Simulation summary

The F_{O} defect in α-lanthanum metaborate was studied in r2SCAN, against HSE06's band edges, where its donor depth below E_c equals 2.92 eV, its F defect level depth (deepest level) equals 2.92 eV and its acceptor ionization energy equals 4.47 eV.

Sc₃CsTe₅ (space group C2/m) was studied in G0W0 with spin-orbit coupling, where its calculated E_g equals 1.29 eV.